{"compound": "gaseous OsOF2", "system": "name: difluorooxoosmium", "method": "PBE0-D3(BJ)//ωB97X-D3(BJ)", "electronic energy of the triplet relative to the singlet [eV]": 0.14}
{"compound": "gaseous MoCl3Br2⁺", "system": "singlet, cation of: dibromotrichloromolybdenum", "method": "B2GP-PLYP-D3(BJ)//ωB97X-D3(BJ)", "remark": "a ground state's spin is unsure", "electronic energy of the triplet relative to the singlet [eV]": 0.76}